Computed values

With LDA, we obtain for BeO$_2$ (beryllium peroxide) in No. 205 a static dielectric constant of 13.0.